DFT results

- AgCuVO4 in Pnma, orthorhombic: r2SCAN shifted to the HSE06 gap absorption threshold for vertical transitions at α = 1 μm⁻¹ 3.01 eV, computed absorption onset energy minus bandgap 0.04 eV, absorption threshold for vertical transitions at α = 10 μm⁻¹ 3.09 eV, linear absorption coefficient (direct transitions, 589 nm) 0.00 per μm, ideal solar cell efficiency for a 0.5 μm thick absorber with direct absorption only 4.4 %
- Ti3Ru4Ge in Pmmm, orthorhombic: r2SCAN meta-GGA computed E_gap 0.00 eV